compound, symmetry, case, method, remark, formation energy E_f [eV]
Ga₂TeSe, "Cm, monoclinic", "neutral point defect v_Te (site 1 of 3), 36-atom cell, from the pure elements", SCAN, doubtful: it includes the strain energy of another functional's geometry, 2.25